First-principles data

1. tetragonal Fe5Si3(101) surface (I4/mcm): DFT-PBEsol surface energy 2.2 J/m²
2. tetragonal MnGaN2(213) surface (I-42d): DFT-r2SCAN surface energy 1.6 J/m²
3. tetragonal Ba3RuNb4O14F(111) surface (P4bm): DFT-r2SCAN surface energy 0.9 J/m²
4. FeMoF6 (R-3), (0001) surface: r2SCAN+U surface energy 1.0 J/m²
5. tetragonal GaSe(111) surface (I-4): r2SCAN+rVV10 (remark: may be polar) surface energy 0.5 J/m²
6. cubic Ta3Ru4Ge(110) surface (Im-3m): DFT-PBEsol surface energy 1.7 J/m²
7. hexagonal FeRu3(20-21) surface (P63/mmc): DFT-r2SCAN surface energy 2.8 J/m²
8. trigonal VCrAl(10-14) surface (P-3m1): DFT-r2SCAN surface energy 2.3 J/m²
9. orthorhombic Cs2SiAs2(100) surface (Ibam): DFT-r2SCAN surface energy 0.2 J/m²
10. tetragonal NaFeAs(001) surface (P4/nmm): DFT-r2SCAN surface energy 0.3 J/m²
11. orthorhombic VSI(301) surface (Pnma): r2SCAN+rVV10 surface energy 0.3 J/m²
12. monoclinic BeAl2GeN4(010) surface (Pc): DFT-r2SCAN surface energy 1.8 J/m²
13. Th3P4-type Sm3S4(211) surface, differently terminated: DFT-r2SCAN surface energy 0.7 J/m²
14. tetragonal LiCd2AlTe4(102) surface (I-4): DFT-r2SCAN surface energy 0.3 J/m²
15. cubic MgPo(100) surface (F-43m): r2SCAN+rVV10 surface energy 0.5 J/m²
16. rhombohedral Rb3TlAt4(12-38) surface (R-3m): r2SCAN+rVV10 surface energy 0.2 J/m²
17. trigonal Ta2NbMn3(10-12) surface (P-3m1), spin-paired calculation: DFT-r2SCAN surface energy 3.2 J/m²
18. orthorhombic CuAl2PN4(210) surface (Pnma): DFT-r2SCAN surface energy 1.8 J/m²
19. orthorhombic FeTe2(201) surface (Pnma), spin-paired calculation: r2SCAN+rVV10 surface energy 1.0 J/m²
20. cubic Mg3Co2(211) surface (P4132): DFT-r2SCAN surface energy 1.2 J/m²
21. T2-MgAl2C2(01-12) surface (P-3m1): DFT-r2SCAN surface energy 1.8 J/m²
22. tetragonal CsN3(102) surface (I4/mcm): DFT-r2SCAN surface energy 0.2 J/m²
23. orthorhombic PbHg2F6(015) surface (Immm): DFT-r2SCAN surface energy 0.3 J/m²
24. Cu3NbS4 (I-4), (001) surface: DFT-r2SCAN surface energy 0.1 J/m²